DFT results

GaSeBr7 (space group Pc), under uniaxial strain of -1% in the [100] direction by r2SCAN+D3(BJ) → distance from Br to its farthest first-shell neighbor 2.354 angstrom
C10H18Br2N4S2Sn (space group P-1), -1.2% uniaxial strain along [010] by r2SCAN+D3(BJ) → distance from Br to its farthest first-shell neighbor 2.360 angstrom, mean strain normal to the load axis 0.183 %
C11H8BrN3O (space group P-1) by HSE06+D3 → distance from Br to its farthest first-shell neighbor 1.887 angstrom
C7H4BrNS (space group P21), under an applied pressure of 1.5 GPa by HSE06+D3 → distance from Br to its farthest first-shell neighbor 1.887 angstrom, volume change -11.26 %
Ti2Cl3Br3 (space group Amm2), +1.5% equibiaxial strain in (010) by r2SCAN+D3(BJ) → distance from Br to its farthest first-shell neighbor 2.590 angstrom, ε⊥ (normal to the (010) plane) -0.683 %
Sr4As2ClBr (space group P-1), under an applied pressure of 3 GPa by HSE → distance from Br to its farthest first-shell neighbor 3.250 angstrom, volume change -7.343 %
CsUO3Br (space group P21/m), under uniaxial strain of +3% in the [010] direction by r²SCAN → distance from Br to its farthest first-shell neighbor 3.163 angstrom, mean strain normal to the load axis -0.772 %
Rb2MnBr4 (space group Fmmm), under uniaxial strain of +2% in the [001] direction by r²SCAN → distance from Br to its farthest first-shell neighbor 2.708 angstrom, mean strain normal to the load axis -0.491 %
O2BrF (space group Cc), under an applied pressure of 1 GPa by HSE06+D3 → distance from Br to its farthest first-shell neighbor 1.597 angstrom, volume change -7.771 %
C8H6BrN3O2 (space group P-1), -1.2% equibiaxial strain in (001) by r2SCAN+D3(BJ) → distance from Br to its farthest first-shell neighbor 1.895 angstrom, ε⊥ (normal to the (001) plane) 0.814 %
C10H10Br6IN2P (space group C2/m), at 2 GPa by HSE06+D3 → distance from Br to its farthest first-shell neighbor 2.351 angstrom, volume change -13.09 %
CuFeBr2I2 (space group P1), -1% equibiaxial strain in (010) by HSE → distance from Br to its farthest first-shell neighbor 2.493 angstrom, ε⊥ (normal to the (010) plane) 0.632 %
Ti2I5Br (space group Amm2), +2% equibiaxial strain in (001) by HSE06+D3 → distance from Br to its farthest first-shell neighbor 2.517 angstrom, ε⊥ (normal to the (001) plane) -0.829 %
TiBr2Cl (space group Amm2), +1% equibiaxial strain in (100) by HSE06+D3 → distance from Br to its farthest first-shell neighbor 2.597 angstrom, ε⊥ (normal to the (100) plane) -0.081 %